Computed values

Calculations on an In atom (bonded to 4 O; to 5 O without the defect; 2.42 Å from the defect) at an O vacancy holding two H (charge +2; as one H on metal and a hydroxyl; the missing O was bonded to 2 In and 1 Ga; nearest metals Ga at 1.8 Å, In at 2.3 Å, In at 2.4 Å, Zn at 3.4 Å and Zn at 3.7 Å) in amorphous oxide with a metal composition of In:Ga:Zn = 5:1:6 with DFT-r2SCAN (remark: such values missed their lab check, which had only other elements; a learned potential made the glass) yield a ¹¹⁵In C_Q of -274 MHz and an asymmetry parameter η of the electric field gradient tensor of 0.18. With LAK on r2SCAN geometries, we obtain for an In atom (bonded to 6 O; 3.67 Å from the defect) at an O vacancy (charge 0; the missing O was bonded to 1 In, 1 Ga and 1 Zn; nearest metals Ga at 1.4 Å, Zn at 1.6 Å, In at 2.1 Å, Zn at 3.3 Å and Zn at 3.4 Å) in amorphous oxide with a metal composition of In:Ga:Zn = 5:1:3 (remark: such values missed their lab check, which had only other elements; a learned potential made the glass) a ¹¹⁵In C_Q of -136 MHz. Calculations on an In atom (bonded to 6 O at 2.08 to 2.38 Å) in amorphous oxide with a metal composition of In:Ga:Zn = 10:1:1 (melt-quench model no. 6, without defects) with r2SCAN with semicore states (remark: such values missed their lab check, which had only other elements; a learned potential made the glass) yield a ¹¹⁵In C_Q of -253 MHz. With DFT-r2SCAN, we obtain for an In atom (bonded to 6 O; 2.50 Å from the defect) at interstitial H (charge +1; as a hydroxyl; nearest metals Zn at 2.4 Å, In at 2.5 Å, Zn at 2.5 Å, Ga at 2.6 Å and Zn at 2.7 Å) in amorphous oxide with a metal composition of In:Ga:Zn = 3:2:1 (remark: such values missed their lab check, which had only other elements; a learned potential made the glass) a ¹¹⁵In C_Q of -78 MHz and an asymmetry parameter η of the electric field gradient tensor of 0.53. With LAK on r2SCAN geometries, we obtain for an In atom (bonded to 5 O; to 6 O without the defect; 2.71 Å from the defect) at an O vacancy (charge +2; the missing O was bonded to 2 In, 1 Ga and 1 Zn; nearest metals Ga at 2.1 Å, Zn at 2.4 Å, In at 2.4 Å, In at 2.7 Å and Ga at 3.0 Å) in amorphous oxide with a metal composition of In:Ga:Zn = 2:1:2 (remark: such values missed their lab check, which had only other elements; a learned potential made the glass; includes a lasting rearrangement of the glass) a ¹¹⁵In C_Q of -210 MHz. With r2SCAN with semicore states, we obtain for an In atom (bonded to 5 O at 2.08 to 2.20 Å) in amorphous indium zinc oxide with an atomic In:Zn ratio of 1:2 (melt-quench model no. 3, without defects) (remark: such values missed their lab check, which had only other elements; a learned potential made the glass) a ¹¹⁵In C_Q of -212 MHz. With HSE06 on r2SCAN geometries, we obtain for an In atom (bonded to 5 O; 3.40 Å from the defect) at an O vacancy (charge 0; the missing O was bonded to 2 In and 1 Zn; nearest metals In at 1.2 Å, In at 2.1 Å, Zn at 2.2 Å, Zn at 3.1 Å and In at 3.4 Å) in amorphous indium zinc oxide with an atomic In:Zn ratio of 5:1 (remark: such values missed their lab check, which had only other elements; a learned potential made the glass) a ¹¹⁵In C_Q of 333 MHz. With LAK on r2SCAN geometries, we obtain for an In atom (bonded to 6 O at 2.04 to 2.46 Å) in amorphous In-Ga oxide (In:Ga = 1:5) (defect-free, quenched sample 4) (remark: such values missed their lab check, which had only other elements; a learned potential made the glass) a ¹¹⁵In C_Q of -274 MHz.